Task: estimate the r²SCAN ΔSCF on r²SCAN+rVV10 geometries result for a Sb atom (in C2H7NSSb; bonded to N and S, and to O of the surface) of the adsorbed product of the step O-Sb(NMe2)2* + H2S → O-Sb(NMe2)(SH)* + HNMe2 (earlier: Sb(NMe2)3 binds at O-H and loses NMe2 as HNMe2) on α-cristobalite SiO2(101) with 4.9 single silanols per nm² (coverage 0.61 per nm²) (remark: not checked against measurements; the product may have lower forms).
Answer: initial-state part of the Sb 3d5/2 shift (relative to Sb bonded to 3 N in gaseous Sb(NMe2)3) 1.69 eV